Simulation summary

NiCu<sub>3</sub> in No. 123 by r2SCAN meta-GGA → compression modulus 180 GPa